Within PBEsol, I substituting for Se in Se (Pm-3m) (1 in 32) is found to have a density of electronic states g(E) within roughly 0.4 eV on either side of the Fermi level of 0.515 states/eV per atom. Within rev-vdW-DF2, neutral calcium on the tin site (8-fold site) in intermetallic CaMg4Sn3 (No. 123) (periodic cell with 32 atoms) is found to have a density of electronic states g(E) within roughly 0.4 eV on either side of the Fermi level of 0.368 states/eV per atom. Within r²SCAN, Ta3Nb2C2N3 (No. 156) is found to have a density of electronic states g(E) within roughly 0.4 eV on either side of the Fermi level of 0.435 states/eV per atom. Within r2SCAN+D4, neutral silver on the sulfur site in silver sulfide (AgS2) (No. 205) (periodic cell with 24 atoms) is found to have a density of electronic states g(E) within roughly 0.4 eV on either side of the Fermi level of 0.437 states/eV per atom. Within SOGGA11, V15SiAl8C8 (No. 156) is found to have a density of electronic states g(E) within roughly 0.4 eV on either side of the Fermi level of 0.564 states/eV per atom. A neutral missing aluminum atom (site 3 of 3) in barium gallium aluminum silicide (Ba2GaAl4Si3) (No. 115) (periodic cell with 40 atoms) was studied in HSE06, where its density of electronic states g(E) within roughly 0.4 eV on either side of the Fermi level equals 0.248 states/eV per atom. A titanium-for-aluminum substitution (next to 6 Al and 6 Co) in intermetallic Co2Al5 (No. 194) (1 in every 20 substituted) was studied in r2SCAN+rVV10, where its density of electronic states g(E) within roughly 0.4 eV on either side of the Fermi level equals 0.278 states/eV per atom. An iridium-for-palladium substitution in merenskyite (palladium ditelluride) (25% Ir substitution) was studied in r²SCAN, where its density of electronic states g(E) within roughly 0.4 eV on either side of the Fermi level equals 0.394 states/eV per atom. Within OFR2, an arsenic-for-selenium substitution (site 9 of 9) in Ta4MoSSe9 (No. 8) (1 in every 27 substituted) is found to have a density of electronic states g(E) within roughly 0.4 eV on either side of the Fermi level of 0.621 states/eV per atom. Within LDA (VWN), BaSrIr4CuSb3 (No. 24) is found to have a density of electronic states g(E) within roughly 0.4 eV on either side of the Fermi level of 0.569 states/eV per atom. Within PBEsol, calcium hafnium tantalum nitride (Ca3Hf2TaN6) (No. 12) (remark: doubtful: it relaxed to a cell whose proportions differ from the given one's by over 8%) is found to have a density of electronic states g(E) within roughly 0.4 eV on either side of the Fermi level of 0.154 states/eV per atom. Within HSE06, intermetallic LaAl (No. 63) is found to have a density of electronic states g(E) within roughly 0.4 eV on either side of the Fermi level of 0.472 states/eV per atom. Within r2SCAN+rVV10, a rhenium-for-indium substitution in Bi2Te3-type indium(III) telluride (1 in every 14 substituted) is found to have a density of electronic states g(E) within roughly 0.4 eV on either side of the Fermi level of 0.314 states/eV per atom. Ag2Au6Al (Immm) was studied in r2SCAN+SOC, where its density of electronic states g(E) within roughly 0.4 eV on either side of the Fermi level equals 0.299 states/eV per atom. Within r²SCAN, yttrium cobalt phosphide (YCo2P2) (No. 129) is found to have a density of electronic states g(E) within roughly 0.4 eV on either side of the Fermi level of 0.460 states/eV per atom, a spin polarisation near the Fermi level of -0.60 % and a largest atomic spin magnetic moment of 0.791 μ_B. intermetallic NbRu2NiAl2 (No. 38) was studied in r2SCAN+SOC, where its density of electronic states g(E) within roughly 0.4 eV on either side of the Fermi level equals 0.524 states/eV per atom. A silicon-for-bismuth substitution in indium bismuthide (InBi) (No. 129) (6.25% Si substitution) was studied in PBEsol, where its density of electronic states g(E) within roughly 0.4 eV on either side of the Fermi level equals 0.377 states/eV per atom. Within optB88-vdW, Pb substituting for V (14-fold site) in Ta3NbV6Si6 (Amm2) (8.33% Pb) is found to have a density of electronic states g(E) within roughly 0.4 eV on either side of the Fermi level of 0.734 states/eV per atom. intermetallic CaSc2In3 (No. 123) was studied in LDA, where its density of electronic states g(E) within roughly 0.4 eV on either side of the Fermi level equals 0.729 states/eV per atom. Within OFR2, intermetallic Ti9ZnIn2 (No. 123) is found to have a density of electronic states g(E) within roughly 0.4 eV on either side of the Fermi level of 1.273 states/eV per atom. Within PBEsol, a neutral missing gallium atom in tantalum gallium boride (Ta5GaB2) (No. 69) (periodic cell with 32 atoms) is found to have a density of electronic states g(E) within roughly 0.4 eV on either side of the Fermi level of 0.576 states/eV per atom. Within PBEsol, intermetallic Nb2Co2Cu (No. 127) is found to have a density of electronic states g(E) within roughly 0.4 eV on either side of the Fermi level of 0.861 states/eV per atom, a Hill shear modulus of 67.12 GPa, a Young's modulus (Voigt–Reuss–Hill average) of 181.9 GPa, a single-crystal elastic constant C11 of 266.4 GPa, a single-crystal elastic constant C12 of 160.4 GPa and a single-crystal elastic constant C13 of 191.6 GPa. Within LDA, an aluminum-for-rhodium substitution in L12 NbRh3 (16.7% Al substitution) is found to have a density of electronic states g(E) within roughly 0.4 eV on either side of the Fermi level of 0.667 states/eV per atom. intermetallic CoAu2CuSn4 (No. 156) was studied in HSE06, where its density of electronic states g(E) within roughly 0.4 eV on either side of the Fermi level equals 0.346 states/eV per atom. A neutral missing germanium atom (next to 4 Si) in Ge3Si7C2 (No. 156) (periodic cell with 48 atoms) was studied in GFN1-xTB (tight binding), where its density of electronic states g(E) within roughly 0.4 eV on either side of the Fermi level equals 0.209 states/eV per atom. Within GAM, Ce4TeSe3Cl4 (No. 107) is found to have a density of electronic states g(E) within roughly 0.4 eV on either side of the Fermi level of 2.269 states/eV per atom, a spin polarisation near the Fermi level of 98.94 % and a largest atomic spin magnetic moment of 1.108 μ_B. Bi substituting for Sn (site 3 of 3) in Sn5Se7 (C2/m) (6.67% Bi) was studied in LDA, where its density of electronic states g(E) within roughly 0.4 eV on either side of the Fermi level equals 0.329 states/eV per atom. intermetallic LiZrAu4 (No. 216) was studied in PBEsol, where its density of electronic states g(E) within roughly 0.4 eV on either side of the Fermi level equals 0.607 states/eV per atom. Within HSE06, a selenium-for-tellurium substitution (4-fold site) in palladium telluride (Pd3Te4) (No. 12) (1 in every 16 substituted) is found to have a density of electronic states g(E) within roughly 0.4 eV on either side of the Fermi level of 0.420 states/eV per atom. A titanium-for-zirconium substitution in lanthanum zirconium telluride (LaZrTe3) (No. 12) (1 in every 6 substituted) was studied in PBEsol, where its density of electronic states g(E) within roughly 0.4 eV on either side of the Fermi level equals 0.515 states/eV per atom, its spin polarisation near the Fermi level equals 4.41 %, its total magnetic moment per cell equals 0.987 μ_B and its largest atomic spin magnetic moment equals 0.662 μ_B. Pu2BiSb (P4/mmm) was studied in HSEsol, where its density of electronic states g(E) within roughly 0.4 eV on either side of the Fermi level equals 0.656 states/eV per atom, its spin polarisation near the Fermi level equals 81.40 % and its largest atomic spin magnetic moment equals 5.011 μ_B. Within r2SCAN+SOC, a neutral missing bismuth atom (8-fold site) in barium calcium bismuth fluoride (Ba2Ca4Bi3F2) (No. 139) (periodic cell with 33 atoms) is found to have a density of electronic states g(E) within roughly 0.4 eV on either side of the Fermi level of 0.588 states/eV per atom.